{"formula": "amorphous In-Ga-Zn oxide (In:Ga:Zn = 1:4:1)", "case": "H atom (neighbours Zn at 1.67 Å (which has 3 O), Zn at 2.05 Å (4 O), In at 2.15 Å (5 O); nearest O at 2.60 and 2.61 Å) at an O vacancy holding one H (charge 0; as H on metal; the missing O was bonded to 1 In, 1 Ga and 2 Zn; nearest metals Zn at 1.7 Å, Zn at 1.9 Å, Ga at 2.2 Å, In at 2.4 Å and Ga at 3.5 Å)", "xc": "r2SCAN", "remark": "not checked against measurements; a learned potential made the glass; this form is never the stable one in HSE06", "isotropic ¹H hyperfine coupling [MHz]": 3.2, "principal ¹H hyperfine value (smallest in size) [MHz]": 2.0, "principal ¹H hyperfine value (middle in size) [MHz]": 2.5, "principal ¹H hyperfine value (largest in size) [MHz]": 5.0}
{"formula": "amorphous In-Ga-Zn oxide (In:Ga:Zn = 1:1:2)", "case": "H that isn't a hydroxyl's at interstitial H (charge 0; with a neutral H atom or a hole on O)", "xc": "r2SCAN", "remark": "a learned potential made the glass; such forms are almost never the stable ones; some sites aren't minima in HSE06; most sites ionize in HSE06", "isotropic ¹H hyperfine coupling (mean over 10 sites) [MHz]": 758, "isotropic ¹H hyperfine coupling (lowest of 10 sites) [MHz]": 248, "isotropic ¹H hyperfine coupling (highest of 10 sites) [MHz]": 1076, "scatter (1σ) of the isotropic ¹H hyperfine coupling (over 10 sites) [MHz]": 236, "isotropic ¹H hyperfine coupling (mean over the 3 sites where it's bonded to 1 Zn) [MHz]": 1011, "isotropic ¹H hyperfine coupling (mean over the 4 sites where it's bonded to 2 Zn) [MHz]": 702}
{"formula": "amorphous mixed oxide of indium, gallium and zinc in the atomic proportions 2:1:2", "case": "H atom (neighbours Zn at 1.74 Å (which has 4 O), Zn at 1.95 Å (4 O); nearest O at 2.37 and 2.44 Å) with the most spin in its sphere at interstitial H (charge 0; as H on metal; nearest metals Zn at 1.7 Å, Zn at 2.0 Å, In at 3.1 Å, Ga at 3.1 Å and Zn at 3.3 Å)", "xc": "LAK on r²SCAN geometries", "remark": "a learned potential made the glass; the structure isn't a minimum in HSE06; this form is never the stable one in HSE06", "isotropic ¹H hyperfine coupling [MHz]": 718, "principal ¹H hyperfine value (smallest in size) [MHz]": 716, "principal ¹H hyperfine value (middle in size) [MHz]": 717, "principal ¹H hyperfine value (largest in size) [MHz]": 720}
{"formula": "non-crystalline InGaZnO4", "case": "H atom (neighbours Zn at 1.85 Å (which has 4 O); nearest O at 2.37 and 2.59 Å) with the most spin in its sphere at interstitial H (charge 0; as H on metal; nearest metals Zn at 1.9 Å, In at 2.7 Å, Ga at 2.9 Å, Ga at 3.2 Å and In at 3.2 Å)", "xc": "HSE06 on r²SCAN geometries", "remark": "a learned potential made the glass; the structure isn't a minimum in HSE06; this form is never the stable one in HSE06", "isotropic ¹H hyperfine coupling [MHz]": 1153, "principal ¹H hyperfine value (smallest in size) [MHz]": 1148, "principal ¹H hyperfine value (middle in size) [MHz]": 1155, "principal ¹H hyperfine value (largest in size) [MHz]": 1156}
{"formula": "amorphous mixed oxide of indium, gallium and zinc in the atomic proportions 1:2:1", "case": "H atom (neighbours Ga at 1.62 Å (which has 3 O), In at 2.01 Å (4 O); nearest O at 2.51 and 2.69 Å) at an O vacancy holding one H (charge 0; as H on metal; the missing O was bonded to 1 In, 1 Ga and 1 Zn; nearest metals Ga at 1.8 Å, In at 2.1 Å, Zn at 2.5 Å, Ga at 2.9 Å and Zn at 3.1 Å)", "xc": "HSE06 on r²SCAN geometries", "remark": "not checked against measurements; a learned potential made the glass; it may ionize in a larger cell; this form is never the stable one in HSE06", "isotropic ¹H hyperfine coupling [MHz]": 44.5, "principal ¹H hyperfine value (smallest in size) [MHz]": 38.7, "principal ¹H hyperfine value (middle in size) [MHz]": 39.0, "principal ¹H hyperfine value (largest in size) [MHz]": 55.8}
{"formula": "amorphous mixed oxide of indium, gallium and zinc in the atomic proportions 1:3:2", "case": "H atom (neighbours In at 2.25 Å (which has 4 O); nearest O at 2.32 and 2.63 Å) with the most spin in its sphere at interstitial H (charge 0; as H on metal; nearest metals In at 2.2 Å, Ga at 2.7 Å, Ga at 2.9 Å, Zn at 3.0 Å and Zn at 3.0 Å)", "xc": "HSE06 on r²SCAN geometries", "remark": "a learned potential made the glass; this form is never the stable one in HSE06", "isotropic ¹H hyperfine coupling [MHz]": 1254, "principal ¹H hyperfine value (smallest in size) [MHz]": 1252, "principal ¹H hyperfine value (middle in size) [MHz]": 1253, "principal ¹H hyperfine value (largest in size) [MHz]": 1256}
{"formula": "amorphous In-Ga-Zn oxide (In:Ga:Zn = 1:3:6)", "case": "H atom (neighbours Ga at 1.69 Å (which has 3 O), Zn at 1.73 Å (2 O); nearest O at 2.72 and 2.74 Å) at an O vacancy holding one H (charge 0; as H on metal; the missing O was bonded to 1 Ga and 3 Zn; nearest metals Zn at 1.8 Å, Ga at 1.9 Å, Zn at 2.2 Å, Zn at 2.7 Å and Zn at 3.5 Å)", "xc": "r2SCAN", "remark": "not checked against measurements; a learned potential made the glass; it may ionize in a larger cell; this form is never the stable one in HSE06", "isotropic ¹H hyperfine coupling [MHz]": 64.7, "principal ¹H hyperfine value (smallest in size) [MHz]": 58.0, "principal ¹H hyperfine value (middle in size) [MHz]": 58.6, "principal ¹H hyperfine value (largest in size) [MHz]": 77.6}
{"formula": "amorphous mixed oxide of indium, gallium and zinc in the atomic proportions 2:1:3", "case": "H atom (neighbours Zn at 1.69 Å (which has 4 O), Zn at 1.70 Å (3 O); nearest O at 2.51 and 2.64 Å) at interstitial H (charge 0; as H on metal; nearest metals Zn at 1.7 Å, Zn at 1.7 Å, Zn at 2.6 Å, Zn at 2.8 Å and Zn at 3.1 Å)", "xc": "r2SCAN", "remark": "a learned potential made the glass; this form is never the stable one in HSE06", "isotropic ¹H hyperfine coupling [MHz]": 357, "principal ¹H hyperfine value (smallest in size) [MHz]": 356, "principal ¹H hyperfine value (middle in size) [MHz]": 357, "principal ¹H hyperfine value (largest in size) [MHz]": 358}
{"formula": "a-InZnO (In:Zn = 2:1)", "case": "H atom (neighbours Zn at 1.72 Å (which has 4 O); nearest O at 2.31 and 2.35 Å) with the most spin in its sphere at interstitial H (charge 0; as H on metal; nearest metals Zn at 1.7 Å, Zn at 2.4 Å, In at 2.8 Å, In at 3.1 Å and Zn at 3.2 Å)", "xc": "r2SCAN", "remark": "a learned potential made the glass; the structure isn't a minimum in HSE06; this form is never the stable one in HSE06", "isotropic ¹H hyperfine coupling [MHz]": 957, "principal ¹H hyperfine value (smallest in size) [MHz]": 956, "principal ¹H hyperfine value (middle in size) [MHz]": 957, "principal ¹H hyperfine value (largest in size) [MHz]": 958}
{"formula": "amorphous In-Ga oxide (In:Ga = 1:1)", "case": "H atom (neighbours Ga at 1.98 Å (which has 3 O); nearest O at 2.51 and 2.60 Å; H at 0.843 Å) at an O vacancy holding two H (charge +1; as H2; the missing O was bonded to 3 Ga; nearest metals Ga at 1.8 Å, Ga at 2.2 Å, Ga at 2.3 Å, Ga at 3.3 Å and In at 3.4 Å)", "xc": "LAK on r²SCAN geometries", "remark": "not checked against measurements; a learned potential made the glass; it may ionize in a larger cell; this form is never the stable one in HSE06", "isotropic ¹H hyperfine coupling [MHz]": 48.3, "principal ¹H hyperfine value (smallest in size) [MHz]": 29.8, "principal ¹H hyperfine value (middle in size) [MHz]": 31.8, "principal ¹H hyperfine value (largest in size) [MHz]": 83.1}
{"formula": "a-InZnO (In:Zn = 1:3)", "case": "H atom (neighbours Zn at 1.70 Å (which has 3 O), In at 2.03 Å (5 O); nearest O at 2.49 and 2.59 Å; H at 1.84 Å) at an O vacancy holding two H (charge +1; as two H on metals; the missing O was bonded to 2 In and 2 Zn; nearest metals Zn at 1.8 Å, Zn at 2.4 Å, In at 2.5 Å, In at 2.6 Å and Zn at 2.7 Å)", "xc": "r2SCAN", "remark": "a learned potential made the glass; the structure isn't a minimum in HSE06; this form is never the stable one in HSE06", "isotropic ¹H hyperfine coupling [MHz]": 521, "principal ¹H hyperfine value (smallest in size) [MHz]": 518, "principal ¹H hyperfine value (middle in size) [MHz]": 522, "principal ¹H hyperfine value (largest in size) [MHz]": 524}
{"formula": "a-InZnO (In:Zn = 1:5)", "case": "H atom (neighbours Zn at 1.67 Å (which has 4 O), Zn at 1.72 Å (3 O); nearest O at 2.33 and 2.37 Å) at interstitial H (charge 0; as H on metal; nearest metals Zn at 1.7 Å, Zn at 1.7 Å, Zn at 2.5 Å, Zn at 2.9 Å and Zn at 3.0 Å)", "xc": "LAK on r²SCAN geometries", "remark": "a learned potential made the glass; the structure isn't a minimum in HSE06; this form is never the stable one in HSE06", "isotropic ¹H hyperfine coupling [MHz]": 541, "principal ¹H hyperfine value (smallest in size) [MHz]": 539, "principal ¹H hyperfine value (middle in size) [MHz]": 541, "principal ¹H hyperfine value (largest in size) [MHz]": 542}
{"formula": "a-InZnO (In:Zn = 5:1)", "case": "H atom (neighbours Zn at 1.75 Å (which has 4 O), In at 2.10 Å (4 O); nearest O at 2.29 and 2.43 Å) at interstitial H (charge 0; as H on metal; nearest metals Zn at 1.7 Å, In at 2.1 Å, In at 3.0 Å, In at 3.1 Å and In at 3.2 Å)", "xc": "LAK on r²SCAN geometries", "remark": "a learned potential made the glass; the structure isn't a minimum in HSE06; this form is never the stable one in HSE06", "isotropic ¹H hyperfine coupling [MHz]": 613, "principal ¹H hyperfine value (smallest in size) [MHz]": 612, "principal ¹H hyperfine value (middle in size) [MHz]": 613, "principal ¹H hyperfine value (largest in size) [MHz]": 615}
{"formula": "a-GaZnO (Ga:Zn = 1:5)", "case": "H atom (neighbours Zn at 1.68 Å (which has 3 O), Ga at 1.77 Å (3 O); nearest O at 2.54 and 2.74 Å) at an O vacancy holding one H (charge 0; as H on metal; the missing O was bonded to 1 Ga and 3 Zn; nearest metals Ga at 1.6 Å, Zn at 2.0 Å, Zn at 2.1 Å, Zn at 2.8 Å and Ga at 3.2 Å)", "xc": "r2SCAN", "remark": "not checked against measurements; a learned potential made the glass; this form is never the stable one in HSE06", "isotropic ¹H hyperfine coupling [MHz]": 219, "principal ¹H hyperfine value (smallest in size) [MHz]": 214, "principal ¹H hyperfine value (middle in size) [MHz]": 215, "principal ¹H hyperfine value (largest in size) [MHz]": 229}
{"formula": "amorphous mixed oxide of indium, gallium and zinc in the atomic proportions 4:2:3", "case": "H atom (neighbours Ga at 1.59 Å (which has 3 O); nearest O at 2.50 and 2.60 Å) at an O vacancy holding one H (charge 0; as H on metal; the missing O was bonded to 1 In, 1 Ga and 2 Zn; nearest metals In at 1.7 Å, In at 2.2 Å, In at 2.3 Å, Zn at 2.9 Å and Ga at 3.4 Å)", "xc": "LAK on r²SCAN geometries", "remark": "not checked against measurements; a learned potential made the glass; this form is never the stable one in HSE06", "isotropic ¹H hyperfine coupling [MHz]": 4.6, "principal ¹H hyperfine value (smallest in size) [MHz]": 3.4, "principal ¹H hyperfine value (middle in size) [MHz]": 4.0, "principal ¹H hyperfine value (largest in size) [MHz]": 6.5}
{"formula": "amorphous mixed oxide of indium, gallium and zinc in the atomic proportions 5:1:6", "case": "H atom (neighbours Zn at 1.60 Å (which has 3 O), Zn at 1.69 Å (4 O); nearest O at 2.27 and 2.57 Å) at an O vacancy holding one H (charge 0; as H on metal; the missing O was bonded to 2 In and 2 Zn; nearest metals In at 1.8 Å, In at 2.0 Å, In at 2.5 Å, Zn at 2.5 Å and Zn at 2.8 Å)", "xc": "HSE06 on r²SCAN geometries", "remark": "not checked against measurements; a learned potential made the glass; it may ionize in a larger cell; this form is never the stable one in HSE06", "isotropic ¹H hyperfine coupling [MHz]": 57.7, "principal ¹H hyperfine value (smallest in size) [MHz]": 55.9, "principal ¹H hyperfine value (middle in size) [MHz]": 56.0, "principal ¹H hyperfine value (largest in size) [MHz]": 61.2}
{"formula": "amorphous In-Ga oxide (In:Ga = 1:2)", "case": "H that isn't a hydroxyl's at an O vacancy holding one H (charge 0; with one electron trapped on metals)", "xc": "HSE06 on r²SCAN geometries", "remark": "not checked against measurements; a learned potential made the glass; such forms are almost never the stable ones; some sites may ionize in a larger cell", "isotropic ¹H hyperfine coupling (mean over 7 sites) [MHz]": 69, "isotropic ¹H hyperfine coupling (lowest of 7 sites) [MHz]": 7, "isotropic ¹H hyperfine coupling (highest of 7 sites) [MHz]": 162, "scatter (1σ) of the isotropic ¹H hyperfine coupling (over 7 sites) [MHz]": 62}
{"formula": "non-crystalline Ga2O3", "case": "H atom (neighbours Ga at 1.55 Å (which has 4 O); nearest O at 2.61 and 2.65 Å) at an O vacancy holding one H (charge 0; as H on metal; the missing O was bonded to 3 Ga; nearest metals Ga at 1.7 Å, Ga at 1.9 Å, Ga at 2.5 Å, Ga at 3.3 Å and Ga at 3.3 Å)", "xc": "HSE06 on r²SCAN geometries", "remark": "not checked against measurements; a learned potential made the glass; this form is never the stable one in HSE06", "isotropic ¹H hyperfine coupling [MHz]": 101, "principal ¹H hyperfine value (smallest in size) [MHz]": 94.0, "principal ¹H hyperfine value (middle in size) [MHz]": 97.0, "principal ¹H hyperfine value (largest in size) [MHz]": 112}
{"formula": "amorphous Ga-Zn oxide (Ga:Zn = 1:2)", "case": "H atom (neighbours Zn at 1.68 Å (which has 3 O), Zn at 1.85 Å (4 O); nearest O at 2.51 and 2.54 Å) with the most spin in its sphere at interstitial H (charge 0; as H on metal; nearest metals Zn at 1.7 Å, Zn at 1.9 Å, Ga at 2.9 Å, Zn at 3.6 Å and Ga at 3.7 Å)", "xc": "r2SCAN", "remark": "a learned potential made the glass; the structure isn't a minimum in HSE06; this form is never the stable one in HSE06", "isotropic ¹H hyperfine coupling [MHz]": 646, "principal ¹H hyperfine value (smallest in size) [MHz]": 644, "principal ¹H hyperfine value (middle in size) [MHz]": 646, "principal ¹H hyperfine value (largest in size) [MHz]": 649}
{"formula": "amorphous mixed oxide of indium, gallium and zinc in the atomic proportions 2:3:1", "case": "H that isn't a hydroxyl's at an O vacancy holding one H (charge 0; with one electron trapped on metals)", "xc": "HSE06 on r²SCAN geometries", "remark": "not checked against measurements; a learned potential made the glass; such forms are almost never the stable ones; some sites may ionize in a larger cell", "isotropic ¹H hyperfine coupling (mean over 8 sites) [MHz]": 83, "isotropic ¹H hyperfine coupling (lowest of 8 sites) [MHz]": 4, "isotropic ¹H hyperfine coupling (highest of 8 sites) [MHz]": 281, "scatter (1σ) of the isotropic ¹H hyperfine coupling (over 8 sites) [MHz]": 101}
{"formula": "amorphous Ga-Zn oxide (Ga:Zn = 5:1)", "case": "H atom (neighbours Ga at 1.68 Å (which has 4 O), Ga at 1.86 Å (3 O); nearest O at 2.48 and 2.60 Å) at an O vacancy holding one H (charge 0; as H on metal; the missing O was bonded to 3 Ga; nearest metals Ga at 1.5 Å, Ga at 1.8 Å, Ga at 2.1 Å, Ga at 3.2 Å and Ga at 3.7 Å)", "xc": "LAK on r²SCAN geometries", "remark": "not checked against measurements; a learned potential made the glass; this form is never the stable one in HSE06", "isotropic ¹H hyperfine coupling [MHz]": 191, "principal ¹H hyperfine value (smallest in size) [MHz]": 183, "principal ¹H hyperfine value (middle in size) [MHz]": 187, "principal ¹H hyperfine value (largest in size) [MHz]": 202}
{"formula": "amorphous mixed oxide of indium, gallium and zinc in the atomic proportions 4:1:1", "case": "H that isn't a hydroxyl's at interstitial H (charge 0; with a neutral H atom or a hole on O)", "xc": "HSE06 on r²SCAN geometries", "remark": "a learned potential made the glass; such forms are almost never the stable ones; most sites ionize in HSE06", "isotropic ¹H hyperfine coupling (mean over 5 sites) [MHz]": 1015, "isotropic ¹H hyperfine coupling (lowest of 5 sites) [MHz]": 891, "isotropic ¹H hyperfine coupling (highest of 5 sites) [MHz]": 1143, "scatter (1σ) of the isotropic ¹H hyperfine coupling (over 5 sites) [MHz]": 109}
{"formula": "a-InGaO (In:Ga = 1:5)", "case": "H atom (neighbours Ga at 1.65 Å (which has 4 O), In at 2.04 Å (5 O); nearest O at 2.53 and 2.54 Å) at an O vacancy holding one H (charge 0; as H on metal; the missing O was bonded to 1 In and 3 Ga; nearest metals Ga at 1.9 Å, Ga at 2.1 Å, In at 2.3 Å, Ga at 2.3 Å and In at 3.5 Å)", "xc": "LAK on r²SCAN geometries", "remark": "not checked against measurements; a learned potential made the glass; it may ionize in a larger cell; this form is never the stable one in HSE06", "isotropic ¹H hyperfine coupling [MHz]": 53.2, "principal ¹H hyperfine value (smallest in size) [MHz]": 50.0, "principal ¹H hyperfine value (middle in size) [MHz]": 51.4, "principal ¹H hyperfine value (largest in size) [MHz]": 58.3}
{"formula": "amorphous mixed oxide of indium, gallium and zinc in the atomic proportions 1:1:4", "case": "H atom (neighbours Zn at 1.64 Å (which has 3 O), Zn at 1.73 Å (4 O); nearest O at 2.68 and 2.73 Å) at an O vacancy holding one H (charge 0; as H on metal; the missing O was bonded to 4 Zn; nearest metals Zn at 1.5 Å, Zn at 2.3 Å, Zn at 2.9 Å, Zn at 3.1 Å and Zn at 3.2 Å)", "xc": "HSE06 on r²SCAN geometries", "remark": "not checked against measurements; a learned potential made the glass; it may ionize in a larger cell; this form is never the stable one in HSE06", "isotropic ¹H hyperfine coupling [MHz]": 16.9, "principal ¹H hyperfine value (smallest in size) [MHz]": 15.1, "principal ¹H hyperfine value (middle in size) [MHz]": 15.4, "principal ¹H hyperfine value (largest in size) [MHz]": 20.1}